DFT results

When orthorhombic Pb4SSeTe2 (space group Fmmm, #69) is calculated with hybrid DFT (HSE06), the formation energy is -0.50 eV atom⁻¹. We ran hybrid DFT (HSE06) on BeAg2GeTe3S (space group P1) (on the lattice of BeAg2SnTe3S) and found that its onset of the high-absorption region (α ≥ 10/μm) is 1.984 eV, its spectral reflectance at 589 nm is 36.02 %, its index of refraction n for 589 nm light is 3.732, its absorption index k at 589 nm is 0.969, its index of refraction n for 193 nm light is 2.053 and its absorption index k at 193 nm is 1.907. We ran OFR2 on MoO$_2$ (space group Pbcn) (remark: doubtful: it includes the strain energy of another functional's geometry) and found that its total energy with respect to the Pa$\bar{3}$ structure is -211.5 meV atom⁻¹. When Cl$_6$CsRe (space group R$\bar{3}$m) (at p = 1 GPa) is calculated with DFT (r2SCAN), the magnetic moment per atom is 0.25 μB/atom. When Al$_3$CoNi$_2$Ru$_2$ (space group R3m) (ε_[1$\bar{1}$00] = +2%, uniaxial) is calculated with DFT (PBEsol), the volume is 12.3 Å^3/atom. When C$_4$MoSi$_2$Ta (space group P3m1) is calculated with mBEEF, the volume is 11.8 Å^3/atom. We ran DFT (PBEsol) on W5Co (space group Cmmm) and found that its first-shell Co bond distance (max.) is 2.689 Å. When Ge$_2$LaRu$_2$Sr (space group P4mm) is calculated with DFT (PBEsol), the mean density of states in a window of roughly ±0.2 eV centred on E$_F$ is 0.756 states/eV per atom. We ran rev-vdW-DF2 on C$_{26}$H$_{10}$F$_4$S$_4$ (space group P2$_1$/c) and found that its conduction-band effective mass is 4.74 mₑ. We ran MACE-MPA-0 (machine-learned potential) on Ca$_4$Hf$_3$O$_{10}$ (space group I4/mmm) (remark: without LO-TO splitting) and found that its highest-frequency Γ mode without LO–TO splitting is 812 cm-1. We ran DFT (PBEsol) on Cs$_2$O$_6$PdTe (space group P$\bar{3}$m1) and found that its bulk modulus K is 35 GPa. When TiMoCN (space group R3m) is calculated with DFT (r2SCAN), the mean density of states in a window of roughly ±0.2 eV centred on E$_F$ is 0.367 states/eV per atom and the avg. Fermi velocity v$_F$ is 5.505 10⁵ m/s. When CGaHf$_2$ (space group R3m) (at p = 4 GPa) is calculated with r2SCAN+SOC, the volume is 15.8 Å^3/atom. We ran r2SCAN+rVV10 on Al$_3$Ga$_3$S$_6$Se$_2$Te (space group Cm) (+3% biaxial strain in (001), no Poisson relaxation) and found that its computed band gap is 0.94 eV. We ran hybrid DFT (HSE06) on Fe$_6$GaMg (space group P4/mmm) (remark: doubtful: it relaxed to a cell whose proportions differ from the given one's by over 8%) and found that its mean density of states in a window of roughly ±0.2 eV centred on E$_F$ is 0.364 states/eV per atom, its spin polarization P close to the Fermi level is -35.84 % and its maximum site-projected spin moment is 3.045 Bohr magnetons. We ran DFT (PBEsol) on LiO$_6$Pb$_2$Ti (space group R3) (ε_[1$\bar{1}$00] = +3%, uniaxial) and found that its mean density of states in a window of roughly ±0.2 eV centred on E$_F$ is 0.282 states/eV per atom, its E(ε) − E(0) is 4.463 meV atom⁻¹ and its uniaxial stress (tension positive) is 3.957 GPa.